DFT results

Compound, Space group, Method, Bulk modulus [GPa]
Mo2IrB2, Pnnm, PBEsol, 332
Mg5SeS4, I4/mmm, r2SCAN+rVV10, 78
ZnScGaO4, P21/m, r²SCAN, 157
YNiSn, Pnma, r²SCAN, 97
Mn4Co3, R-3, r²SCAN, 169
LaCuGa2, Cmmm, r²SCAN, 83
MnSn3, P-1, r²SCAN, 45
Ta3Tc, P4/mmm, r²SCAN, 234
SrCd2Cl6, Pbcn, r²SCAN, 37
Sc3Ge7, Cmmm, r²SCAN, 86
W5Mo3, P4/mmm, r2SCAN+rVV10, 310
BaZn(SeO3)2, P2_1/c, r2SCAN+rVV10, 36